Computed values

| crystal | system | functional | net QTAIM charge on the adsorbate [e] | adsorption-induced work function change [eV] | highest harmonic vibrational frequency of the adsorbate [cm^-1] |
|---|---|---|---|---|---|
| H₂_ad on the CoAl(110) facet terminated by both Al and Co and already bearing N(CH₃)₂ at a surface density of 3.3 nm⁻² | 0.91 nm² cell | rev-vdW-DF2 | -0.02 | 0.00 | 4208 |